Formula, System, Method, Remark, Result
reaction Ru(cymene)(tmm)* → Ru(CH2C(CH)CH2)(cymene)* + H* on Ru(0001) precovered with 5.0 O per nm², "1.59 nm² cell, cymene: p-cymene, tmm: trimethylenemethane", r2SCAN+rVV10//rev-vdW-DF2, "the same calculation in rev-vdW-DF2 missed its lab check on clean surfaces' barriers; the barrier may be too low, as DFT didn't follow the whole path; the clean surface's value is doubtful", "energy of the transition state less that on the clean surface, both relative to the gas 0.34 eV"
a single Sn adatom on monolayer 1T-SnS2, -, r2SCAN+rVV10, may depend on the cell and k-mesh, distance to the nearest S atom (at the easiest hop's saddle) 2.56 Å; height above the clean surface's outermost atom (at the easiest hop's saddle) 1.79 Å; Bader charge (at the easiest hop's saddle) 0.89 e; magnitude of its Hirshfeld spin moment (at the easiest hop's saddle) 0.34 μB
amorphous gallium zinc oxide with an atomic Ga:Zn ratio of 5:1, "O atom (bonded to 2 Ga and 1 Zn; 2.85 Å from the defect) at an O vacancy (charge +2; the missing O was bonded to 3 Ga; nearest metals Ga at 2.1 Å, Ga at 2.6 Å, Ga at 2.7 Å, Ga at 2.9 Å and Ga at 3.8 Å)", LAK on r2SCAN geometries, such values missed their lab check; a learned potential made the glass; includes a lasting rearrangement of the glass, quadrupole coupling C_Q of ¹⁷O -5.69 MHz
reaction Rh(C2H4)2(Cp)* + O* → Rh(cyclo[CCHCHCHCH])(C2H4)2* + OH* on Rh(111), -, harmonic transition-state theory on RPBE//rev-vdW-DF2, "an adsorbate's ring lies on the surface, and has nearly left its metal", "log10 of the backward rate constant in s⁻¹ (300 °C, per site at unit coverages) -2.2"